DFT results

V_Si near the interface of HfO$_{2}$ over SiO$_{2}$ on Si(110), SiO$_{2}$/Si(110) interface 1 at the upper face of the Si, 6.5 Å deep in Si, site with Si coordination number 4 | HSE06 (remark: one site in one model; shallow levels aren't counted; a nearby site is lower; a lower state of another sort isn't counted; a broken-symmetry spin state) | stable defect charge at E$_{F}$ − E$_{V}$ = 0, with E$_{V}$ that of Si 1 e | stable charge state at the Si CBM -2 e